Relaxed structures from a DFT study of gaseous AsMe2(NEtMe); name: (ethylmethylamino)dimethylarsine

They can include metastable forms and fragments. An ion may have rearranged or come apart. Learned potentials proposed many of the starting structures.

The neutral form of AsMe2(NEtMe) (1 As, 5 C, 14 H and 1 N atoms, singlet), relaxed in ωB97X-D3(BJ):
21
pbc="F F F"
As 0.567 1.273 0.341
C 2.48 0.955 0.558
H 2.834 0.109 -0.049
H 2.693 0.757 1.618
H 3.023 1.861 0.25
C 0.564 1.257 -1.621
H 1.048 2.18 -1.976
H -0.471 1.243 -1.993
H 1.108 0.393 -2.029
C -2.513 -0.265 0.219
C -1.412 -0.459 1.264
N -0.046 -0.42 0.754
C 0.314 -1.545 -0.088
H -2.425 0.723 -0.262
H -3.51 -0.324 0.685
H -2.468 -1.033 -0.57
H -1.556 -1.428 1.778
H -1.505 0.321 2.038
H -0.224 -1.58 -1.055
H 0.105 -2.489 0.445
H 1.392 -1.527 -0.308

The cation of AsMe2(NEtMe) (1 As, 5 C, 14 H and 1 N atoms, charge +1, doublet), relaxed in ωB97X-D3(BJ):
21
pbc="F F F"
As 0.32 1.082 -0.639
C 1.143 1.781 0.96
H 1.915 1.089 1.326
H 0.386 1.967 1.732
H 1.608 2.739 0.686
C 1.8 0.8 -1.85
H 2.248 1.788 -2.03
H 1.45 0.396 -2.808
H 2.541 0.133 -1.39
C -2.168 -0.287 1.283
C -0.752 -0.853 1.163
N -0.152 -0.606 -0.153
C -0.424 -1.605 -1.178
H -2.167 0.811 1.195
H -2.587 -0.55 2.265
H -2.832 -0.698 0.508
H -0.757 -1.944 1.308
H -0.092 -0.422 1.929
H -1.506 -1.807 -1.244
H 0.09 -2.54 -0.903
H -0.061 -1.274 -2.159

The neutral form of AsMe(NEtMe) (1 As, 4 C, 11 H and 1 N atoms, doublet), relaxed in ωB97X-D3(BJ):
17
pbc="F F F"
As -0.774 1.79 0.398
C 0.861 2.293 -0.552
H 1.007 1.718 -1.479
H 0.763 3.356 -0.817
H 1.747 2.176 0.09
C 0.098 -1.289 -1.236
C 0.617 -0.748 0.098
N -0.346 0.062 0.825
C -1.37 -0.686 1.531
H -0.176 -0.461 -1.909
H -0.795 -1.917 -1.095
H 0.866 -1.901 -1.737
H 0.917 -1.588 0.752
H 1.528 -0.156 -0.072
H -2 -1.298 0.858
H -2.033 0.007 2.071
H -0.91 -1.36 2.275

The cation of AsMe(NEtMe) (1 As, 4 C, 11 H and 1 N atoms, charge +1, singlet), relaxed in ωB97X-D3(BJ):
17
pbc="F F F"
As -0.602 1.803 0.623
C 0.869 2.302 -0.509
H 0.854 1.747 -1.459
H 0.78 3.379 -0.711
H 1.825 2.115 0.008
C 0.104 -1.316 -1.269
C 0.604 -0.752 0.058
N -0.419 0.081 0.722
C -1.401 -0.668 1.523
H -0.132 -0.512 -1.983
H -0.794 -1.936 -1.136
H 0.886 -1.949 -1.713
H 0.857 -1.561 0.76
H 1.51 -0.151 -0.085
H -1.896 -1.418 0.888
H -2.159 0.013 1.933
H -0.883 -1.178 2.348

The anion of AsMe(NEtMe) (1 As, 4 C, 11 H and 1 N atoms, charge -1, singlet), relaxed in ωB97X-D3(BJ):
17
pbc="F F F"
As -1.49 0.985 -0.344
C -0.176 2.484 -0.268
H 0.479 2.483 -1.155
H 0.459 2.474 0.634
H -0.754 3.427 -0.268
C 0.825 -0.31 1.682
C 0.167 -1.169 0.609
N -0.17 -0.415 -0.586
C -0.535 -1.32 -1.655
H 0.13 0.489 1.985
H 1.743 0.158 1.29
H 1.084 -0.916 2.569
H -0.729 -1.67 1.051
H 0.867 -1.985 0.325
H -1.448 -1.928 -1.438
H -0.739 -0.748 -2.573
H 0.286 -2.041 -1.858
